## NiCu5Al4 [Cm, monoclinic], neutral Cu monovacancy (next to 6 Al, 4 Cu and 2 Ni), 30-atom simulation cell
r²SCAN results
mean outward shift of the defect site's first shell of neighbours: -0.037 Å
largest shift of a host atom: 0.255 Å

## LaAuAl [Imm2, orthorhombic], neutral La-on-Au antisite defect, 24-atom simulation cell
r²SCAN results
mean outward shift of the defect site's first shell of neighbours: 0.163 Å
largest shift of a host atom: 0.339 Å

## Cd8SSeTe6 [Cm, monoclinic], neutral Cd-on-Te antisite defect (site 6 of 6), 32-atom simulation cell
r²SCAN results
mean outward shift of the defect site's first shell of neighbours: -0.116 Å
largest shift of a host atom: 0.980 Å

## YSc6GaN8 [Pmm2, orthorhombic], neutral Sc monovacancy (site 5 of 6), 32-atom simulation cell
r²SCAN results
mean outward shift of the defect site's first shell of neighbours: 0.097 Å
largest shift of a host atom: 0.567 Å

## GaAl4P4As [R3m], neutral Al vacancy (site 3 of 4), 70-atom cell
GGA-PBEsol results
mean outward shift of the defect site's first shell of neighbours: -0.144 Å
largest shift of a host atom: 0.167 Å

## KAuCl4 [P2_1/c, monoclinic], neutral Au monovacancy (site 2 of 2), 24-atom simulation cell
r²SCAN results
mean outward shift of the defect site's first shell of neighbours: -0.080 Å
largest shift of a host atom: 1.143 Å

## Zr2Pt3NiSi4 [P-4m2, tetragonal], neutral Si monovacancy (site 2 of 3), 40-atom simulation cell
r²SCAN results
mean outward shift of the defect site's first shell of neighbours: -0.019 Å
largest shift of a host atom: 0.052 Å

## Nb2Rh3Zn [P4/mmm, tetragonal], neutral Zn monovacancy, 24-atom simulation cell
r²SCAN results
mean outward shift of the defect site's first shell of neighbours: -0.037 Å
largest shift of a host atom: 0.117 Å